First-principles data

Compound; Symmetry; System; Functional; max. atomic spin moment ms [Bohr magnetons]
tetragonal europium hydride bromide (EuHBr); P4/nmm, No. 129; (1 0 0)-oriented surface, 4.1 Å thin film; r²SCAN; 6.579